InCu3 (space group P-6m2) was studied in vdW-DF-C09, where its atomic volume equals 14.4 Å3/atom. Within MACE-MPA-0 (machine-learned potential), BaAgSnSb (space group #63) is found to have an atomic volume of 30.9 Å3/atom. Within vdW-DF-C09, TiAg2 (space group P4/nmm) is found to have an atomic volume of 16.6 Å3/atom. Within DFT-HSE06, Ba2CdWO6 (space group #87) is found to have an atomic volume of 14.6 Å3/atom. Within DFT-HSE06, TaNbCo6 (space group Fm-3m) (+2% biaxial strain in the (110) plane) is found to have an atomic volume of 11.8 Å3/atom. Within DFT-PBEsol, LiMoOsAl (space group F-43m) (-1.2% biaxial strain in the (001) plane) is found to have an atomic volume of 13.5 Å3/atom. Within DFT-PBEsol, In2Al2PBi3 (space group P3m1) is found to have an atomic volume of 31.6 Å3/atom. Within DFT-PBEsol, Mg2LaAs2 (space group #164) is found to have an atomic volume of 23.6 Å3/atom. NaAgNb6O16 (space group #5) was studied in MACE-MPA-0+D3(BJ) (machine-learned potential), where its atomic volume equals 12.6 Å3/atom. InGa5Al2As8 (space group R3m) was studied in GFN1-xTB (tight binding), where its atomic volume equals 23.6 Å3/atom. Within DFT-HSE06, YSc2InN4 (space group #47) is found to have an atomic volume of 12.5 Å3/atom. Within PET-OMat-S (machine-learned potential), Ba2CuAg (space group #160) is found to have an atomic volume of 40.6 Å3/atom. N2H8AtCl (space group #216) was studied in PBEsol+SOC, where its atomic volume equals 11.7 Å3/atom. SiGe4C (space group #156) (+2.25% [1-100] uniaxial strain) was studied in GFN1-xTB (tight binding), where its atomic volume equals 20.4 Å3/atom. Within DFT-PBEsol, In4PSb3 (space group #160) (-3% biaxial strain parallel to (0001)) is found to have an atomic volume of 30.9 Å3/atom. AuCuHgSiS4 (space group #82) was studied in DFT-PBEsol, where its atomic volume equals 20.0 Å3/atom.